{"formula": "4H-SiC", "case": "As–O defect pair (As_Si–O_C), 4H, q = +1, Cs symmetry", "xc": "r2SCAN", "average distance between the defect O atom and 3 neighboring Si atoms [Å]": 1.813, "net μ_spin [Bohr magnetons]": 0}